Computed values

r²SCAN+rVV10 run on a shorted capacitor of tetragonal (P4mm) PbTiO3 (001) between Co-ended CoAl(001) electrodes, 16 cation planes thick, ending in TiO2 below and PbO above, CsCl-type CoAl strained to fit the film, abrupt single-domain model, polarized toward the top interface, at the interface that the polarization points toward (remark: not checked against measurements) finished: surface density of contacts between the film's O and the electrode's Co = 6.6 per nm², minimum distance between O in the film and Co in the electrode = 2.08 angstrom, average O(film)–Co(electrode) contact distance = 2.08 angstrom, surface density of contacts between the film's Pb and the electrode's Co = 6.6 per nm², minimum distance between Pb in the film and Co in the electrode = 2.37 angstrom, average Pb(film)–Co(electrode) contact distance = 2.37 angstrom